First-principles data

Within HSE06 hybrid DFT, Sn5CdS6 (No. 12) (on the lattice of Pb5CdS6) is found to have a ⟨d_NN⟩ of 2.721 Å and an average of the 6 shortest interatomic distances from the Sn site of 2.982 Å.

Within r2SCAN meta-GGA, Ta2Mo3 (R-3m) (on the lattice of V2Mo3) is found to have a ⟨d_NN⟩ of 2.637 Å and an average of the 14 shortest interatomic distances from the Ta site of 2.844 Å.

Nb3Pd2 (No. 139) (+3% biaxial strain in the (001) plane, other dimensions held) was studied in r2SCAN meta-GGA, where its ⟨d_NN⟩ equals 2.878 Å, its shortest Pd–neighbor distance in the first coordination shell equals 2.878 Å and its longest Pd–X distance (X = first-shell neighbor) equals 2.916 Å.

Y2La2O (P4/mmm) (on the lattice of Y2Sc2O) was studied in DFT (PBEsol), where its ⟨d_NN⟩ equals 2.492 Å and its mean first-shell distance ⟨R⟩ for the La site equals 3.168 Å.

PdAu5 (Cmmm) (on the lattice of NiAu5) was studied in r2SCAN meta-GGA, where its ⟨d_NN⟩ equals 2.818 Å and its average of the 12 shortest interatomic distances from the Pd site equals 2.842 Å.

Within r2SCAN meta-GGA, MgScCu (No. 63) (on the lattice of MgScPt) is found to have a ⟨d_NN⟩ of 2.788 Å and an average of the 9 shortest interatomic distances from the Cu site of 2.818 Å.

In2Ga2AsSb3 (No. 115) (on the lattice of In2Al2AsSb3) was studied in r2SCAN meta-GGA, where its ⟨d_NN⟩ equals 2.674 Å and its average of the 4 shortest interatomic distances from the Ga site equals 2.676 Å.

Within HSE06 hybrid DFT, NaAg4Br5 (No. 139) (+1.6% biaxial strain in the (001) plane, other dimensions held) is found to have a ⟨d_NN⟩ of 2.904 Å, a shortest Ag–neighbor distance in the first coordination shell of 2.882 Å and a longest Ag–X distance (X = first-shell neighbor) of 2.977 Å.

TiSi (No. 123) (on the lattice of TiAl) was studied in r2SCAN meta-GGA, where its ⟨d_NN⟩ equals 2.816 Å and its average of the 12 shortest interatomic distances from the Si site equals 2.832 Å.

Hf2PbSiO8 (No. 35) (on the lattice of Hf2SnSiO8) was studied in r2SCAN meta-GGA, where its ⟨d_NN⟩ equals 1.899 Å and its average of the 6 shortest interatomic distances from the Pb site equals 2.132 Å.

Within r2SCAN meta-GGA, Ta2WCO2 (No. 38) (on the lattice of Ta2WCN2) is found to have a ⟨d_NN⟩ of 2.170 Å and an average of the 6 shortest interatomic distances from the O site of 2.246 Å.

Within r2SCAN meta-GGA, Mg3YAu4 (No. 123) (on the lattice of Mg3YPd4) is found to have a ⟨d_NN⟩ of 2.793 Å and an average of the 14 shortest interatomic distances from the Au site of 3.011 Å.

NbPt3 (Pm-3m) (on the lattice of NbIr3) was studied in r2SCAN meta-GGA, where its ⟨d_NN⟩ equals 2.760 Å and its average of the 12 shortest interatomic distances from the Pt site equals 2.760 Å.

Within r2SCAN meta-GGA, In5Ga2As3Bi4 (No. 160) (on the lattice of In5Ga2As3Sb4) is found to have a ⟨d_NN⟩ of 2.654 Å and an average of the 4 shortest interatomic distances from the Bi site of 2.783 Å.

Within DFT (PBEsol), MgCo3Mn6O16 (No. 156) (remark: not the ground state) is found to have a ⟨d_NN⟩ of 1.884 Å and a mean separation ⟨d⟩ between magnesium and its 4 closest neighbors of 2.048 Å.

Within DFT (PBEsol), PbAs2O6 (No. 162) (on the lattice of CdAs2O6) is found to have a ⟨d_NN⟩ of 1.889 Å and an average of the 6 shortest interatomic distances from the Pb site of 2.379 Å.